Calculated properties

TM run on MoSc3N4 (P2/c), neutral Sc-site vacancy (VSc) (site 2 of 3), 32-atom cell, from the pure elements (remark: doubtful: it includes the strain energy of another functional's geometry) finished: formation energy = 5.4 eV
PET-OMAD-S (machine-learned potential) run on ZrPd5As (P4/mmm), neutral As vacancy, 28-atom cell, from the pure elements finished: formation energy = 1.9 eV